DFT results

We ran r2SCAN on Ba2Cr3As2O2 (space group I4/mmm) and found that its Ba-projected mean phonon frequency is 105 cm-1, its Cr-projected mean phonon frequency is 196 cm-1, its As-projected mean phonon frequency is 151 cm-1 and its O-projected mean phonon frequency is 338 cm-1.
We ran r2SCAN with spin–orbit coupling on free holes in MgAl2GeN4 (space group I-42m) and found that its maximum PF/τ at 300 K is 45 ×10¹⁰ W/(m K² s), its maximum PF/τ at 600 K is 72 ×10¹⁰ W/(m K² s) and its maximum PF/τ at 900 K is 78 ×10¹⁰ W/(m K² s).